Calculated properties

With DFT (r2SCAN), we obtain for the (100) Cs2FN surface in Imm2, No. 44 (film 3.7 angstroms in thickness) (remark: doubtful) a N(E) within ~0.2 eV of E_F of 0.102 states/eV per atom.
Calculations on a sheet of HfTe2 in P-3m1 (1 layer) with DFT (LDA) yield a N(E) within ~0.2 eV of E_F of 0.301 states/eV per atom.
Calculations on ordered WGe0.5Si1.5 in Amm2, No. 38 with PW91 (remark: doubtful) yield a N(E) within ~0.2 eV of E_F of 0.138 states/eV per atom.
With DFT (LDA), we obtain for the (100) Cu2Sb-type manganese aluminum germanide surface (film 5.8 angstroms in thickness) a N(E) within ~0.2 eV of E_F of 0.849 states/eV per atom, a spin polarization around the Fermi energy of -28.50 % and a max. atomic spin moment m_s of 2.929 μB.
With DFT (LDA), we obtain for the (010) Mo2W surface in Cmmm, No. 65 (film 6.6 angstroms in thickness) a N(E) within ~0.2 eV of E_F of 0.844 states/eV per atom.
With PBE+SOC, we obtain for the (001) fcc gold surface (film 6.1 angstroms in thickness) a N(E) within ~0.2 eV of E_F of 0.326 states/eV per atom.
Calculations on the (010) surface of WGeSi in Cmcm (4.0 Å film) with DFT-PBE (remark: doubtful) yield a N(E) within ~0.2 eV of E_F of 0.411 states/eV per atom.
Calculations on a (110)-oriented slab of CoTi (~8 Å thick, outermost Ti replaced by Mn) with DFT (LDA) yield a N(E) within ~0.2 eV of E_F of 0.762 states/eV per atom, a spin polarization around the Fermi energy of -7.95 % and a max. atomic spin moment m_s of 3.336 μB.
With DFT-PBE, we obtain for ordered InP0.5Sb0.5 in R3m, No. 160 (remark: doubtful) a N(E) within ~0.2 eV of E_F of 0.048 states/eV per atom.
With DFT-PBEsol, we obtain for a (001) film of HfGe2 (about 9 Å thick) a N(E) within ~0.2 eV of E_F of 0.352 states/eV per atom.
Calculations on the (11-20) surface of Au2In3Sn in R3m (9.3 Å film) with DFT-PBE yield a N(E) within ~0.2 eV of E_F of 0.464 states/eV per atom.
Calculations on the (010) PdPtSi2 surface in Pmn21, No. 31 (film 11.1 angstroms in thickness) with DFT (r2SCAN) yield a N(E) within ~0.2 eV of E_F of 0.271 states/eV per atom.
With DFT-PBEsol, we obtain for the (100) ordered W0.5Mo0.5 surface in Cmmm, No. 65 (film 7.9 angstroms in thickness) a N(E) within ~0.2 eV of E_F of 1.280 states/eV per atom.
Calculations on the (110) AlAuLaMg surface in F-43m, No. 216 (film 7.6 angstroms in thickness) with optB88-vdW yield a N(E) within ~0.2 eV of E_F of 0.773 states/eV per atom.
Calculations on the (001) fcc silver surface (film 16.0 angstroms in thickness) with DFT-PBE yield a N(E) within ~0.2 eV of E_F of 0.253 states/eV per atom.
Calculations on the (11-20) surface of TaNbN in P3m1 (7.7 Å film) with DFT (r2SCAN) yield a N(E) within ~0.2 eV of E_F of 0.550 states/eV per atom.
Calculations on a (001)-oriented slab of titanium (Ti) (~12 Å thick, outermost Ti replaced by Sb) with DFT-PBEsol yield a N(E) within ~0.2 eV of E_F of 1.058 states/eV per atom.
With DFT-PBE, we obtain for FeSb4Ti in I422, No. 97 a N(E) within ~0.2 eV of E_F of 0.691 states/eV per atom, a spin polarization around the Fermi energy of -27.28 % and a max. atomic spin moment m_s of 2.413 μB.
Calculations on the (11-20) surface of LiNiSSe in P3m1 (3.5 Å film) with DFT-PBEsol yield a N(E) within ~0.2 eV of E_F of 0.620 states/eV per atom.
With DFT-PBEsol, we obtain for the (11-20) NiSeTe surface in P3m1, No. 156 (film 7.4 angstroms in thickness) a N(E) within ~0.2 eV of E_F of 0.638 states/eV per atom.
Calculations on the (111) L12 Pd3Sc surface (film 6.8 angstroms in thickness) with DFT-PBE yield a N(E) within ~0.2 eV of E_F of 0.653 states/eV per atom.
Calculations on the (110) CuNi surface in Pm-3m, No. 221 (film 7.9 angstroms in thickness) with DFT (LDA) yield a N(E) within ~0.2 eV of E_F of 1.365 states/eV per atom, a spin polarization around the Fermi energy of -66.89 % and a max. atomic spin moment m_s of 0.371 μB.
With DFT (r2SCAN), we obtain for the (111) δ-titanium hydride surface in Fm-3m, No. 225 (film 7.7 angstroms in thickness) a N(E) within ~0.2 eV of E_F of 0.647 states/eV per atom.
With DFT-PBE, we obtain for the (110) AlPt surface in P4/mmm, No. 123 (film 13.7 angstroms in thickness) a N(E) within ~0.2 eV of E_F of 0.334 states/eV per atom.
With r2SCAN+rVV10, we obtain for rutile tungsten dioxide in P42/mnm, No. 136 a N(E) within ~0.2 eV of E_F of 0.231 states/eV per atom.
With DFT (r2SCAN), we obtain for Cl6Rb2Sb in Fm-3m, No. 225 a N(E) within ~0.2 eV of E_F of 0.388 states/eV per atom.
With DFT-PBEsol, we obtain for AlRu2Ta in P4/mmm, No. 123 a N(E) within ~0.2 eV of E_F of 0.230 states/eV per atom and a mean carrier speed at the Fermi energy of 4.820 10⁵ m/s.
Calculations on Mn2NiZn in P4/mmm, No. 123 with DFT-PBEsol yield a N(E) within ~0.2 eV of E_F of 0.695 states/eV per atom, a mean carrier speed at the Fermi energy of 3.694 10⁵ m/s, a spin polarization around the Fermi energy of -42.10 % and a max. atomic spin moment m_s of 3.668 μB.
With DFT (LDA), we obtain for the (001) surface of PtCu2 in I4/mmm (9.8 Å film) a N(E) within ~0.2 eV of E_F of 0.415 states/eV per atom.
With DFT-PBEsol, we obtain for tin monophosphide (SnP) in I4mm, No. 107 a N(E) within ~0.2 eV of E_F of 0.247 states/eV per atom and a mean carrier speed at the Fermi energy of 13.67 10⁵ m/s.
Calculations on the (11-20) surface of BiSb3 in R3m (4.4 Å film) with DFT-PBE yield a N(E) within ~0.2 eV of E_F of 0.243 states/eV per atom.
Calculations on ordered MoAs0.5P0.5 in Pmn21, No. 31 with DFT (r2SCAN) yield a N(E) within ~0.2 eV of E_F of 0.476 states/eV per atom.